Calculated properties

Compound, Symmetry, Case, Theory, Remark, Result
aqueous reaction in which H₂O₂ combined with HF oxidizes the silicon–silicon bond of SiHF₂-SiH₃ (a molecular model of silicon), -, "stepwise oxidation mechanism, with 3 additional explicit waters, etchant as a preformed complex at 1 M", ωB97M-V/C-PCM//B3LYP-D4, this method missed its lab check; the change with temperature is unreliable, log10 of the pseudo-first-order Eyring rate constant per bond in s⁻¹ at 80 °C and 1 mol/L preassociated etchant 1.3
clean AlAs(001)-c(4×4)β, -, "reaction AsH3(g) → AsH2* + H* (dissociative adsorption) at the two atoms of one dimer (bare As and bare As), mid-block dimer, 1.28 nm² cell", transition-state theory on HSE06-D3(BJ)//r2SCAN+rVV10, r2SCAN+rVV10 missed its lab check on barriers, "log10(r/s⁻¹) per free site from the gas at 1 Torr and 400 °C -6.6; log10(r/s⁻¹) per free site from the gas at 1 Torr and 550 °C -4.7; log10(r/s⁻¹) per free site from the gas at 1 Torr and 700 °C -3.3; log10 k for the surface reaction of the adsorbed reactant (k in s⁻¹, 400 °C) -0.2; log10 k for the surface reaction of the adsorbed reactant (k in s⁻¹, 550 °C) 2.1; log10 k for the surface reaction of the adsorbed reactant (k in s⁻¹, 700 °C) 3.7"
an In vacancy near the interface of Al2O3 on In-terminated InP(001), -, "1.2 Å into the InP from interface 1, the upper cation-terminated (001) face of InP against Al2O3, at a site bonded to 2 O + 2 P, Fermi level at the VBM of InP, against tetragonal In", HISS, one site in one model; the defect moves or rebonds away from this site; a charge may be bound only by the small cell; a hybrid's energy for a metal is a doubtful reference; not checked against measurements, ΔH_f (q = +3) -0.11 eV; ΔH_f (q = +2) 0.79 eV
monoclinic HfO2, P21/c, "C on O's site, on the 4e site with 3 Hf + 1 O neighbours at a mean 2.19 Å", r²SCAN, this charge state isn't settled, Bader charge of the C atom in charge state +6 2.34 e
hafnon (hafnium(IV) silicate), -, "point defect Co_Hf, total spin moment of 4 μB in the -1 charge state and 3 μB in the -2 charge state", HSE06, -, offset ΔQ of the potential energy curve minima for charge states -1 and -2 2.21 amu^½ Å; maximum displacement of any atom between the q = -1 and q = -2 geometries 0.17 Å
"breaking of the In-As bond in a cluster model of InAs, In(OH)₂(H₂O)-AsH₂, on reaction with HF in the aqueous phase", -, "4 additional explicit water molecules, 1 M etchant, pathway in which the metal first binds the incoming group", ωB97M-V/SMD//B3LYP-D4, "this method missed its lab check; the change with temperature is unreliable; the metal has fewer neighbors than in many solids, so may react far more easily than its film; the metal may hold too few waters; ωB97M-V's barriers on metals are below measured ones", "activation free energy at 80 °C (largest rise from the reactants or any earlier minimum, on or off the pathway) 100.9 kJ mol⁻¹; log10(k_Eyring/s⁻¹) per bond at 80 °C with 1 mol/L etchant -2.1"
amorphous In-Ga-Zn-O (In:Ga:Zn = 3:1:2), -, "Ga atom (neighbours O at 1.86, 1.91, 1.98 and 2.13 Å; H at 1.66 Å; nearest metal Zn at 3.15 Å; 1.66 Å from the defect) at an O vacancy holding two H (charge 0; as two H on metals; the missing O was bonded to 2 In, 1 Ga and 1 Zn; nearest metals In at 2.0 Å, In at 2.2 Å, Ga at 2.3 Å, Zn at 2.8 Å and Ga at 3.3 Å)", r2SCAN ΔSCF, not checked against measurements; a learned potential made the glass; includes a lasting rearrangement of the glass, core-electron binding energy shift ΔCEBE of Ga 2p from the Ga mean in the defect-free film 0.05 eV
hydroxylated wz-ZnO(0001) (5.6 μ-OH nm⁻²), -, "surface Zn atom (bonded to 4 O; 1.3 Å below the adsorbate-free surface's top heavy atom; one of 4 alike) beside reacted GaEt3 (split into C4H10Ga (on O) and C2H5 (on Zn)), coverage 0.92 × 10¹⁴ cm⁻²", PBEsol ΔSCF on r2SCAN+rVV10 geometries, "its lab check passed, but had no case like this; the slab has an unscreened polarization field; the slab's own field lowers the top's lines by roughly 0.2 eV against the substrate's; other products may be lower", binding energy offset of the zinc 2p3/2 photoemission peak from the substrate's own peak 0.40 eV